Calculations on ordered IrGa0.25Al0.75 (001) (P4/mmm) with RPBE yield a ΔE_ads(CO) at the RPBE level of -0.67 eV. With RPBE, we obtain for RhTi3Se6 (11-23) (R-3) an E_ads(H) from RPBE of -0.10 eV. Calculations on Ta2Si3As (001) (P4/nmm) with r2SCAN meta-GGA yield an adsorption energy E_ads of H at the r2SCAN level of -0.03 eV, an adsorption energy E_ads of S at the r2SCAN level of 0.33 eV and a r2SCAN adsorption energy of H relative to that of S of -0.36 eV. With r2SCAN meta-GGA, we obtain for Fe5Al6 (Immm) a cell volume per atom of 13.3 Å³ per atom.